With harmonic transition-state theory on RPBE//rev-vdW-DF2, we obtain for the reaction N(CH3)2* → CH3NCH2* + H* on Si-terminated Mo3Si(110) precovered with 14.8 N per nm² (1.35 nm² cell) (remark: the surface itself rearranges; the layer rearranges into a lower form than its reference; the layer has a lower arrangement that the search missed; counts from the reactant's rearranged layer; may include a further rebuilding of the surface) a base-10 logarithm of the forward reaction rate constant in s⁻¹ at 200 °C of -0.2, a base-10 logarithm of the forward reaction rate constant in s⁻¹ at 300 °C of 2.0 and a base-10 logarithm of the forward reaction rate constant in s⁻¹ at 400 °C of 3.6.

With harmonic transition-state theory on optB88-vdW//rev-vdW-DF2, we obtain for the reaction CuI* → Cu* + I* on Al-terminated θ-CuAl2(001) precovered with 6.8 CH3 per nm² (1.46 nm² cell) (remark: the same calculation in rev-vdW-DF2 missed its lab check on clean surfaces' barriers; the surface itself rearranges; the layer rearranges into a higher form than its reference, and a lower one may exist; an adsorbed atom has sunk below the surface; no saddle, as the path falls straight to the products) a log10 of the reverse rate constant in s⁻¹ at 300 °C, per site at unit coverages of 10.4.